DFT results

According to DFT (r2SCAN), tetragonal Sc7Mg in No. 107 has a Drude plasma energy ħΩ_p of 1.72 eV, a Fermi-surface rms average of vF of 1.74 ×10⁵ m/s, a ρ·λ of 31.7 ×10⁻¹⁶ Ω m², a ħω_p,min of 1.55 eV, a Drude plasma energy (maximum over directions) of 1.80 eV and a product of bulk resistivity and mean free path (ρ0λ) along the optimal axis of 29.2 ×10⁻¹⁶ Ω m².
At the DFT (r2SCAN) level, monoclinic La2Ru2In in No. 15 shows a Drude plasma energy ħΩ_p of 2.23 eV, a Fermi-surface rms average of vF of 3.30 ×10⁵ m/s, a ρ·λ of 35.0 ×10⁻¹⁶ Ω m², a ħω_p,min of 1.59 eV, a Drude plasma energy (maximum over directions) of 2.81 eV and a product of bulk resistivity and mean free path (ρ0λ) along the optimal axis of 22.8 ×10⁻¹⁶ Ω m².
According to DFT (r2SCAN), Nb3In in P4/mmm has a Drude plasma energy ħΩ_p of 3.86 eV, a Fermi-surface rms average of vF of 4.56 ×10⁵ m/s, a ρ·λ of 15.9 ×10⁻¹⁶ Ω m², a ħω_p,min of 3.00 eV, a Drude plasma energy (maximum over directions) of 4.23 eV and a product of bulk resistivity and mean free path (ρ0λ) along the optimal axis of 13.7 ×10⁻¹⁶ Ω m².
At the r2SCAN+rVV10 level, Ba2HfAs3 in Cmcm shows a Drude plasma energy ħΩ_p of 2.77 eV, a Fermi-surface rms average of vF of 7.26 ×10⁵ m/s, a ρ·λ of 52.9 ×10⁻¹⁶ Ω m², a ħω_p,min of 0.41 eV, a Drude plasma energy (maximum over directions) of 4.75 eV and a product of bulk resistivity and mean free path (ρ0λ) along the optimal axis of 18.7 ×10⁻¹⁶ Ω m².
At the DFT (r2SCAN) level, Pd2GeSi in P21/m shows a Drude plasma energy ħΩ_p of 5.23 eV, a Fermi-surface rms average of vF of 8.07 ×10⁵ m/s, a ρ·λ of 14.9 ×10⁻¹⁶ Ω m², a ħω_p,min of 4.75 eV, a Drude plasma energy (maximum over directions) of 5.68 eV and a product of bulk resistivity and mean free path (ρ0λ) along the optimal axis of 12.3 ×10⁻¹⁶ Ω m².
According to DFT (r2SCAN), hexagonal Ag3Ga in No. 187 has a Drude plasma energy ħΩ_p of 7.37 eV, a Fermi-surface rms average of vF of 11.9 ×10⁵ m/s, a ρ·λ of 11.5 ×10⁻¹⁶ Ω m², a ħω_p,min of 7.14 eV, a Drude plasma energy (maximum over directions) of 7.80 eV and a product of bulk resistivity and mean free path (ρ0λ) along the optimal axis of 11.3 ×10⁻¹⁶ Ω m².
At the DFT (r2SCAN) level, tetragonal Y4RhAg3 in No. 123 shows a Drude plasma energy ħΩ_p of 4.88 eV, a Fermi-surface rms average of vF of 5.64 ×10⁵ m/s, a ρ·λ of 12.5 ×10⁻¹⁶ Ω m², a ħω_p,min of 4.81 eV, a Drude plasma energy (maximum over directions) of 4.91 eV and a product of bulk resistivity and mean free path (ρ0λ) along the optimal axis of 11.9 ×10⁻¹⁶ Ω m².
At the DFT (r2SCAN) level, hexagonal YSc5Ga3 in No. 193 shows a Drude plasma energy ħΩ_p of 2.48 eV, a Fermi-surface rms average of vF of 2.40 ×10⁵ m/s, a ρ·λ of 21.3 ×10⁻¹⁶ Ω m², a ħω_p,min of 2.21 eV, a Drude plasma energy (maximum over directions) of 2.96 eV and a product of bulk resistivity and mean free path (ρ0λ) along the optimal axis of 14.9 ×10⁻¹⁶ Ω m².
According to DFT (r2SCAN), tetragonal WNi3Pt4 in No. 139 has a Drude plasma energy ħΩ_p of 3.11 eV, a Fermi-surface rms average of vF of 2.28 ×10⁵ m/s, a ρ·λ of 13.5 ×10⁻¹⁶ Ω m², a ħω_p,min of 2.58 eV, a Drude plasma energy (maximum over directions) of 3.34 eV and a product of bulk resistivity and mean free path (ρ0λ) along the optimal axis of 11.6 ×10⁻¹⁶ Ω m².
According to DFT (r2SCAN), orthorhombic La3YIn in No. 63 has a Drude plasma energy ħΩ_p of 3.22 eV, a Fermi-surface rms average of vF of 3.04 ×10⁵ m/s, a ρ·λ of 15.6 ×10⁻¹⁶ Ω m², a ħω_p,min of 2.82 eV, a Drude plasma energy (maximum over directions) of 3.70 eV and a product of bulk resistivity and mean free path (ρ0λ) along the optimal axis of 11.8 ×10⁻¹⁶ Ω m².
At the DFT (r2SCAN) level, rhombohedral Ni2IrPd in No. 166 shows a Drude plasma energy ħΩ_p of 5.51 eV, a Fermi-surface rms average of vF of 4.30 ×10⁵ m/s, a ρ·λ of 7.97 ×10⁻¹⁶ Ω m², a ħω_p,min of 4.24 eV, a Drude plasma energy (maximum over directions) of 6.04 eV and a product of bulk resistivity and mean free path (ρ0λ) along the optimal axis of 6.67 ×10⁻¹⁶ Ω m².
According to DFT (r2SCAN), tetragonal titanium diantimonide in No. 140 has a Drude plasma energy ħΩ_p of 1.59 eV, a Fermi-surface rms average of vF of 3.60 ×10⁵ m/s, a ρ·λ of 74.6 ×10⁻¹⁶ Ω m², a ħω_p,min of 1.54 eV, a Drude plasma energy (maximum over directions) of 1.69 eV and a product of bulk resistivity and mean free path (ρ0λ) along the optimal axis of 61.9 ×10⁻¹⁶ Ω m².